compound & case & method & remark & Bader partial charge on the reacting Al atom in the transition-state structure [e] & Bader partial charge on the reacting O atom in the transition-state structure [e] & Bader partial charge on the reacting Mo atom in the transition-state structure [e] & Bader partial charge on the reacting Cl atom in the transition-state structure [e] \\
\hline
amorphous Al₂O₃ with 7.2×10¹⁴ OH/cm² & reaction MoCl5 → MoCl4* + Cl* at a full inhibitor layer of (dimethylamino)dimethyl(3,3,3-trifluoropropyl)silane (bound by SiMe2(C2H4CF3)(NMe2) + H* → SiC5H10F3* + C2H7N; 1.8 per nm²), A = 1.11 nm² per cell & r2SCAN+rVV10 & an unconfirmed saddle; one patch of a glass that a learned potential made; other bonds change too; the slab has a lower form & 2.57 & -1.25 & 2.19 & -0.68 \\